Computed values

At the r2SCAN+rVV10 shifted to the HSE06 gap level, ZnSnAs2 (P-4m2) shows a computed excess of the optical onset over the energy gap of 0.05 eV, an optical absorption edge at 10 μm⁻¹ (direct transitions only) of 1.83 eV, an α at 589 nm (direct transitions only) of 19 per μm and a maximum theoretical PV efficiency for a 0.5-micrometer-thick absorber (direct absorption only) of 15.0 %.
At the r2SCAN shifted to the HSE06 gap level, ZnAlAsS (R3m) shows a computed excess of the optical onset over the energy gap of 0.58 eV, an optical absorption edge at 10 μm⁻¹ (direct transitions only) of 4.01 eV, an α at 589 nm (direct transitions only) of 0.00 per μm and a maximum theoretical PV efficiency for a 0.5-micrometer-thick absorber (direct absorption only) of 8.4 %.
At the r2SCAN+rVV10 shifted to the HSE06 gap level, monoclinic GaSiSe3 (C2/m, #12) shows a computed excess of the optical onset over the energy gap of 0.58 eV, an optical absorption edge at 10 μm⁻¹ (direct transitions only) of 3.03 eV, an α at 589 nm (direct transitions only) of 0.00 per μm and a maximum theoretical PV efficiency for a 0.5-micrometer-thick absorber (direct absorption only) of 7.3 %.
At the r2SCAN+rVV10 shifted to the HSE06 gap level, monoclinic Rb2MnSc2Se6 (C2/m, #12) shows a computed excess of the optical onset over the energy gap of 0.22 eV, an optical absorption edge at 10 μm⁻¹ (direct transitions only) of 1.79 eV, an α at 589 nm (direct transitions only) of 19 per μm and a maximum theoretical PV efficiency for a 0.5-micrometer-thick absorber (direct absorption only) of 15.1 %.
According to r2SCAN shifted to the HSE06 gap, triclinic BiCuW2O8 (P-1, #2) has a computed excess of the optical onset over the energy gap of 0.20 eV, an optical absorption edge at 10 μm⁻¹ (direct transitions only) of 2.77 eV, an α at 589 nm (direct transitions only) of 0.00 per μm and a maximum theoretical PV efficiency for a 0.5-micrometer-thick absorber (direct absorption only) of 10.9 %.
At the r2SCAN+rVV10 shifted to the HSE06 gap level, monoclinic Na2CeSc2Se6 (C2/m, #12) shows a computed excess of the optical onset over the energy gap of 0.36 eV, an optical absorption edge at 10 μm⁻¹ (direct transitions only) of 2.54 eV, an α at 589 nm (direct transitions only) of 0.12 per μm and a maximum theoretical PV efficiency for a 0.5-micrometer-thick absorber (direct absorption only) of 14.9 %.
According to r2SCAN+U shifted to the HSE06 gap, monoclinic V3O5F (P2/m, #10) has a computed excess of the optical onset over the energy gap of 0.25 eV, an optical absorption edge at 10 μm⁻¹ (direct transitions only) of 1.65 eV, an α at 589 nm (direct transitions only) of 39 per μm and a maximum theoretical PV efficiency for a 0.5-micrometer-thick absorber (direct absorption only) of 24.6 %.
According to r2SCAN+rVV10 shifted to the HSE06 gap, monoclinic C11H15ClN2O2 (P2_1/m, #11) has a computed excess of the optical onset over the energy gap of 0.06 eV, an optical absorption edge at 10 μm⁻¹ (direct transitions only) of 2.72 eV, an α at 589 nm (direct transitions only) of 0.00 per μm and a maximum theoretical PV efficiency for a 0.5-micrometer-thick absorber (direct absorption only) of 7.8 %.
At the r2SCAN+U+rVV10 shifted to the HSE06 gap level, NiTeI2 (P21/m) shows a computed excess of the optical onset over the energy gap of 0.17 eV, an optical absorption edge at 10 μm⁻¹ (direct transitions only) of 2.01 eV, an α at 589 nm (direct transitions only) of 16 per μm and a maximum theoretical PV efficiency for a 0.5-micrometer-thick absorber (direct absorption only) of 20.1 %.
According to r2SCAN+rVV10 shifted to the HSE06 gap, tetragonal K2NaNbSe4 (I-42m, #121) has a computed excess of the optical onset over the energy gap of 0.02 eV, an optical absorption edge at 10 μm⁻¹ (direct transitions only) of 2.72 eV, an α at 589 nm (direct transitions only) of 0.00 per μm and a maximum theoretical PV efficiency for a 0.5-micrometer-thick absorber (direct absorption only) of 16.0 %.
At the r2SCAN shifted to the HSE06 gap level, monoclinic Y4CoSe3 (P2/c, #13) shows a computed excess of the optical onset over the energy gap of 0.21 eV, an optical absorption edge at 10 μm⁻¹ (direct transitions only) of 1.00 eV, an α at 589 nm (direct transitions only) of 27 per μm and a maximum theoretical PV efficiency for a 0.5-micrometer-thick absorber (direct absorption only) of 10.4 %.
According to r2SCAN shifted to the HSE06 gap, Tl3BiSc2S6 (C2/m) has a computed excess of the optical onset over the energy gap of 0.96 eV, an optical absorption edge at 10 μm⁻¹ (direct transitions only) of 2.68 eV, an α at 589 nm (direct transitions only) of 0.00 per μm and a maximum theoretical PV efficiency for a 0.5-micrometer-thick absorber (direct absorption only) of 8.9 %.
According to r2SCAN shifted to the HSE06 gap, Zr2FePtBi2 (I-42d) has a computed excess of the optical onset over the energy gap of 0.28 eV, an optical absorption edge at 10 μm⁻¹ (direct transitions only) of 1.95 eV, an α at 589 nm (direct transitions only) of 45 per μm and a maximum theoretical PV efficiency for a 0.5-micrometer-thick absorber (direct absorption only) of 25.4 %.
At the r2SCAN shifted to the HSE06 gap with spin–orbit coupling level, Sn2GeSe3 (P3m1) shows a computed excess of the optical onset over the energy gap of 0.01 eV, an optical absorption edge at 10 μm⁻¹ (direct transitions only) of 0.80 eV, an α at 589 nm (direct transitions only) of 71 per μm and a maximum theoretical PV efficiency for a 0.5-micrometer-thick absorber (direct absorption only) of 2.2 %.
According to r2SCAN shifted to the HSE06 gap, Li2TiN2 (P-3m1) has a computed excess of the optical onset over the energy gap of 0.70 eV, an optical absorption edge at 10 μm⁻¹ (direct transitions only) of 2.68 eV, an α at 589 nm (direct transitions only) of 0.00 per μm and a maximum theoretical PV efficiency for a 0.5-micrometer-thick absorber (direct absorption only) of 7.3 %.
At the r2SCAN+rVV10 shifted to the HSE06 gap level, triclinic HfS2Br2 (P-1, #2) shows a computed excess of the optical onset over the energy gap of 0.10 eV, an optical absorption edge at 10 μm⁻¹ (direct transitions only) of 4.03 eV, an α at 589 nm (direct transitions only) of 0.00 per μm and a maximum theoretical PV efficiency for a 0.5-micrometer-thick absorber (direct absorption only) of 9.0 %.
At the r2SCAN+rVV10 shifted to the HSE06 gap level, orthorhombic Cs2Pd3USe6 (Fmmm, #69) shows a computed excess of the optical onset over the energy gap of 0.09 eV, an optical absorption edge at 10 μm⁻¹ (direct transitions only) of 2.71 eV, an α at 589 nm (direct transitions only) of 3.4 per μm and a maximum theoretical PV efficiency for a 0.5-micrometer-thick absorber (direct absorption only) of 25.2 %.
According to r2SCAN shifted to the HSE06 gap, orthorhombic Cs2AgF4 (Cmce, #64) has a computed excess of the optical onset over the energy gap of 0.46 eV, an optical absorption edge at 10 μm⁻¹ (direct transitions only) of 2.88 eV, an α at 589 nm (direct transitions only) of 0.00 per μm and a maximum theoretical PV efficiency for a 0.5-micrometer-thick absorber (direct absorption only) of 5.0 %.
At the r2SCAN shifted to the HSE06 gap with spin–orbit coupling level, orthorhombic Tl3NbSe2S2 (Fmm2, #42) shows a computed excess of the optical onset over the energy gap of 0.34 eV, an optical absorption edge at 10 μm⁻¹ (direct transitions only) of 2.77 eV, an α at 589 nm (direct transitions only) of 0.00 per μm and a maximum theoretical PV efficiency for a 0.5-micrometer-thick absorber (direct absorption only) of 13.1 %.
According to r2SCAN+rVV10 shifted to the HSE06 gap, monoclinic LuInI6 (C2, #5) has a computed excess of the optical onset over the energy gap of 0.20 eV, an optical absorption edge at 10 μm⁻¹ (direct transitions only) of 2.75 eV, an α at 589 nm (direct transitions only) of 0.00 per μm and a maximum theoretical PV efficiency for a 0.5-micrometer-thick absorber (direct absorption only) of 9.9 %.
At the r2SCAN+U shifted to the HSE06 gap level, orthorhombic CaNi2O3(O2) (Pmmn, #59) shows a computed excess of the optical onset over the energy gap of 0.05 eV, an optical absorption edge at 10 μm⁻¹ (direct transitions only) of 1.96 eV and a maximum theoretical PV efficiency for a 0.5-micrometer-thick absorber (direct absorption only) of 24.4 %.
According to r2SCAN+rVV10 shifted to the HSE06 gap, triclinic In3AsSe6 (P-1, #2) has a computed excess of the optical onset over the energy gap of 0.59 eV, an optical absorption edge at 10 μm⁻¹ (direct transitions only) of 2.23 eV, an α at 589 nm (direct transitions only) of 5.1 per μm and a maximum theoretical PV efficiency for a 0.5-micrometer-thick absorber (direct absorption only) of 14.9 %.
According to r2SCAN+rVV10 shifted to the HSE06 gap, FrSeO2Cl (P21/m) has a computed excess of the optical onset over the energy gap of 0.05 eV, an optical absorption edge at 10 μm⁻¹ (direct transitions only) of 3.19 eV, an α at 589 nm (direct transitions only) of 0.00 per μm and a maximum theoretical PV efficiency for a 0.5-micrometer-thick absorber (direct absorption only) of 2.9 %.
According to r2SCAN shifted to the HSE06 gap, β-Cd3TeO6 has a computed excess of the optical onset over the energy gap of 0.91 eV, an optical absorption edge at 10 μm⁻¹ (direct transitions only) of 4.07 eV, an α at 589 nm (direct transitions only) of 0.00 per μm and a maximum theoretical PV efficiency for a 0.5-micrometer-thick absorber (direct absorption only) of 3.7 %.